Computed values

crystal; symmetry; method; result
DyPSe4; P-1; r2SCAN+rVV10; "m*_e (∥ layers) 0.59 mₑ; electron DOS mass m_de 1.3 mₑ; N_c at 300 K 3.6e+19 per cm³; spacing of the two lowest CBs 0.56 eV; m_h* 1.6 mₑ; in-plane hole effective mass 1.5 mₑ"
tantalum niobium boride (Ta2NbB4); Immm; r2SCAN; "stiffness coefficient c11 591 GPa; stiffness coefficient c12 183 GPa; stiffness coefficient c13 140 GPa; stiffness coefficient c22 510 GPa; stiffness coefficient c23 182 GPa; stiffness coefficient c33 599 GPa"
Ba2VO(PO4)2; C2/c; r2SCAN+U; magnetic moment per atom 0.07 μB/atom
K2Tl2Se2S; C2/m; r2SCAN+rVV10; valence-band separation E_v1 − E_v2 1.03 eV
hafnium vanadium bromide (HfVBr6); P-31m; r2SCAN+U+rVV10; theoretical band gap 2.07 eV
V3MoB4; Pmm2; r2SCAN; V/N 9.3 Å³ per atom
rubidium potassium fluoride (RbK5F6); C2/m; r2SCAN; electron effective mass 0.54 mₑ
InSbS4; P2/m; r2SCAN+rVV10; "hole density-of-states effective mass 1.5 mₑ; effective valence band density of states (300 K) 4.4e+19 per cm³; valence-band separation E_v1 − E_v2 0.22 eV"
Y-Mg-Pd compound YMg2Pd; Cmcm; r2SCAN; "plasma energy ħω_p 3.62 eV; rms Fermi velocity ⟨v_F²⟩^(1/2) 4.51 ×10⁵ m/s; resistivity–mean free path product (ρλ) 18.7 ×10⁻¹⁶ Ω m²; minimum plasma frequency 2.81 eV; plasma frequency along the direction where it is highest 4.38 eV; resistivity–mean free path product along the best axis 13.2 ×10⁻¹⁶ Ω m²"
Ca-Ag-Ga compound CaAg6Ga2; P4/mmm; r2SCAN; "lightness (L*) 90; colour parameter a* -1; CIELAB b* (+ yellow, − blue) 6; CIELAB chroma 6"
ordered SrSn0.5Si0.5; Amm2; r2SCAN; "interband contribution to ε_2 at 3 eV 14; interband contribution to ε_2 at 5 eV 5.4"
sodium thallium tin selenide (NaTlSn2Se4); P2/m; r2SCAN+rVV10; density of states at the Fermi energy including spin-orbit interaction 0.40 per eV per atom
thallium rhenium fluoride (TlReF6); C2/m; r2SCAN; "effective mass of holes at 3° to the a-axis 3.6 mₑ; hole mass 3° off the ab-plane normal 4.1 mₑ; m_h* (∥ b) 46 mₑ"
Ca-Ag compound CaAg5; F-43m; r2SCAN; "mean Bader effective charge Q_B of Ca 1.43 e; mean Bader effective charge Q_B of Ag -0.29 e"
InZrS2; P3m1; r2SCAN+rVV10; "interband contribution to ε_2 at 0.5 eV 12; interband contribution to ε_2 at 0.75 eV 19; interband contribution to ε_2 at 1 eV 18; interband contribution to ε_2 at 1.25 eV 5.5; interband contribution to ε_2 at 1.5 eV 2.4; interband contribution to ε_2 at 2 eV 3.6"
Sc-Zr-Co compound ScZrCo2; P4/mmm; r2SCAN; "electric field gradient (EFG) V_zz at scandium nuclei 0.40 ×10²¹ V/m²; electric field gradient asymmetry η at the scandium nucleus 0.00; Sc quadrupolar coupling magnitude 2.13 MHz; maximum scandium nuclear quadrupole resonance (NQR) frequency 0.456 MHz; electric field gradient (EFG) V_zz at zirconium nuclei -0.76 ×10²¹ V/m²; electric field gradient asymmetry η at the zirconium nucleus 0.00"
Li2Ti2Pt2GaAl; P-4m2; r2SCAN + spin-orbit coupling; "magnitude of the valence-band spin splitting 7 meV; valence-band spin-splitting strength α_v 0.11 eV Å; spin-orbit-induced spin splitting in the conduction band 0.00 meV"
rubidium sodium palladium fluoride (RbNaPdF6); P312; r2SCAN shifted to the HSE06 gap; "energy at which direct absorption first reaches 1 per micrometre 4.76 eV; theoretical excess of the optical onset over the energy gap 0.05 eV; energy at which direct absorption first reaches 10 per micrometre 6.46 eV; absorption coefficient at 589 nm from direct transitions 0.00 per μm; ideal solar conversion efficiency of a 0.5 micron thick PV cell without phonon-assisted absorption 0.0 %"
Fr3CmSb2O6; P-3m1; r2SCAN; "shortest Sb–O bond length 1.95 Å; nearest-neighbour distance d(Cm–O) 2.38 Å; shortest Fr–O bond length 3.20 Å"
rubidium copper telluride (RbCuTe); C2/m; r2SCAN+rVV10; "m_h* (∥ b) 0.17 mₑ; hole effective mass at 23° from [101] 3.4 mₑ; hole effective mass at 17° from [10−1] 8.2 mₑ"
silver mercury protactinium bromide (AgHg2PaBr6); P-3m1; r2SCAN+rVV10; formation energy per atom -0.96 eV atom⁻¹
Dy-Mg-Pd compound DyMgPd; P-62m; r2SCAN; "reflectance at a wavelength of 450 nm 47 %; reflectance at a wavelength of 550 nm 62 %; reflectance at a wavelength of 633 nm 63 %; reflectance at a wavelength of 650 nm 63 %"
ordered Rb0.4Na0.6I; C2/m; r2SCAN+rVV10 shifted to the HSE06 gap; "static index of refraction (electronic only) 1.77; electronic contribution to the dielectric constant 3.13; RI at 589 nm 1.81; Δn(λ → ∞) 0.013; birefringence at 589 nm 0.015; Abbe value 26"
rubidium vanadium sulfide (RbV5S8); Cm; r2SCAN; "electron effective mass perpendicular to the ab plane 1.1 mₑ; electron effective mass along the a axis 2.9 mₑ; effective electron mass in the b direction 8.8 mₑ"
Sr-Pt-Zn compound SrPt2Zn; R-3m; r2SCAN; "reflectance at a wavelength of 450 nm 52 %; reflectance at a wavelength of 550 nm 53 %; reflectance at a wavelength of 633 nm 51 %; reflectance at a wavelength of 650 nm 52 %"
lead indium oxide (PbIn2O5); Cmcm; r2SCAN; V/N 14.9 Å³ per atom
Sc-Co-Zn compound ScCo2Zn10; Cmcm; r2SCAN; "scandium 3d occupation number per atom 2.2; normalized first moment of the occupied Sc 3d projected density of states about E_F -1.79 eV; cobalt 3d occupation number per atom 8.1; normalized first moment of the occupied Co 3d projected density of states about E_F -1.91 eV; zinc 3d occupation number per atom 10; normalized first moment of the occupied Zn 3d projected density of states about E_F -7.66 eV"
Ba2In3Al5; P-4m2; r2SCAN; DOS(E_F) 0.22 per eV per atom
sodium lithium beryllium hydride (Na2LiBe2H7); P-421m; HSE06; "theoretical direct band gap 6.11 eV; theoretical band gap including spin-orbit coupling 5.94 eV"
Hg4OF6; P63mc; r2SCAN shifted to the HSE06 gap; "static index of refraction (electronic only) 1.96; electronic contribution to the dielectric constant 3.84; RI at 589 nm 2.05; Δn(λ → ∞) 0.035; birefringence at 589 nm 0.011; energy at which direct absorption first reaches 1 per micrometre 1.81 eV"
BiPuO4; I41/amd; r2SCAN+U; "bismuth 6s occupation number per atom 1.7; normalized first moment of the occupied Bi 6s projected density of states about E_F -8.11 eV; bismuth 6p occupation number per atom 1.2; normalized first moment of the occupied Bi 6p projected density of states about E_F -4.42 eV; plutonium 6d occupation number per atom 1.3; normalized first moment of the occupied Pu 6d projected density of states about E_F -3.92 eV"
magnesium scandium niobium nitride (Mg4ScNb3N8); R-3m; r2SCAN; "ε_1 at 633 nm 5.1; imaginary part of the dielectric constant at a wavelength of 633 nm 0.39"